DFT results

r²SCAN+rVV10 run on AlTe3Y4 (Cmmm) finished: formation energy = -1.29 eV/atom
r2SCAN run on Au2Cu6Ga (C2/m) finished: formation energy = 0.00 eV/atom